First-principles data

With r²SCAN, we obtain for Ca2AgN (Cmcm) a nearest-neighbour bond length d(Ca–N) of 2.38 angstrom and a minimum Ag–Ag interatomic distance of 2.83 angstrom. Calculations on Y2CoAgC (P4/mmm) with r²SCAN yield a ⟨ε_2^inter⟩ (800–2500 nm) of 24. With r²SCAN, we obtain for As2 Co2 Sr1 (#139) a largest local spin moment inside an integration sphere of 1.08 Bohr magnetons. With r²SCAN, we obtain for FeBi2 (I4/mcm) a principal component of the electric field gradient at the iron site of 1.81 ×10²¹ V/m², an electric field gradient asymmetry η at the iron nucleus of 0.34, a principal component of the electric field gradient at the bismuth site of -30.5 ×10²¹ V/m², an electric field gradient asymmetry η at the bismuth nucleus of 0.23, an absolute value of the nuclear quadrupole coupling constant of bismuth of 311 MHz and a highest-frequency Bi NQR line of 51.6 MHz. Calculations on B1 La1 Rh3 (#221) with r²SCAN yield a mean Rh spin magnetic moment including the spin polarization it induces of 0.18 Bohr magnetons. With r²SCAN, we obtain for Bi1 P2 S3 Sc6 (#12) an average QTAIM charge of Sc of 1.65 e, an average QTAIM charge of Bi of -1.42 e, an average QTAIM charge of P of -1.91 e and an average QTAIM charge of S of -1.55 e. Calculations on ordered Hf₀.₅Zr₀.₅P (#164) with r²SCAN (remark: metallic, and in good metals electrons carry most of the heat) yield a Pugh's ratio B/G of 1.67, a compressional wave velocity of 5.93 km s⁻¹, a S-wave velocity V_S of 3.42 km s⁻¹, an average sound velocity of 3.80 km s⁻¹, a characteristic Debye temperature Θ of 428 K and a minimum lattice thermal conductivity κ_min of 1.0 W/m·K. With r²SCAN, we obtain for Al1 Hf1 Zn1 (#74) an average QTAIM charge of Hf of 1.01 e, an average QTAIM charge of Zn of -1.12 e and an average QTAIM charge of Al of 0.11 e. With r²SCAN, we obtain for Cr3 S2 Se2 (#12) a principal component of the electric field gradient at the selenium site of 5.12 ×10²¹ V/m², an electric field gradient asymmetry η at the selenium nucleus of 0.06, a principal component of the electric field gradient at the sulfur site of -2.93 ×10²¹ V/m², an electric field gradient asymmetry η at the sulfur nucleus of 0.36, an absolute value of the nuclear quadrupole coupling constant of sulfur of 4.92 MHz and a highest-frequency S NQR line of 2.51 MHz. With r²SCAN, we obtain for LaInGe2 (P4/mmm) an absolute value of the nuclear quadrupole coupling constant of indium of 144 MHz, a highest-frequency In NQR line of 23.9 MHz, a principal component of the electric field gradient at the germanium site of 13.5 ×10²¹ V/m², an electric field gradient asymmetry η at the germanium nucleus of 0.34, an absolute value of the nuclear quadrupole coupling constant of germanium of 63.8 MHz and a highest-frequency Ge NQR line of 10.5 MHz. With r²SCAN, we obtain for rhombohedral alite (Ca₃SiO₅) an average QTAIM charge of Ca of 1.58 e, an average QTAIM charge of Si of 3.30 e and an average QTAIM charge of O of -1.61 e. Calculations on Sc1 Si2 Ti1 (#38) with r²SCAN yield a ⟨ε_2^inter⟩ (800–2500 nm) of 27.